Computed values

At the r²SCAN level, an O atom (neighbours In at 2.02 Å (which has 4 O), In at 2.07 Å (5 O), In at 2.19 Å (5 O); 2.58 Å from the defect) at an O vacancy (charge +2; the missing O was bonded to 4 In; nearest metals In at 2.3 Å, In at 2.5 Å, In at 2.6 Å, In at 2.9 Å and In at 3.2 Å) in amorphous phase of In-Ga-Zn-O with 3:2:1 cation stoichiometry (remark: not checked against measurements; a learned potential made the glass; without the cell's charged background, about 0.2 eV higher per unit of positive charge; with the core hole its sign may differ) shows an O 1s BE shift (initial state only) vs. mean O BE of the defect-free film of 0.66 eV and an O 1s binding energy shift in the initial-state approximation, relative to the same atom without the defect of 1.14 eV.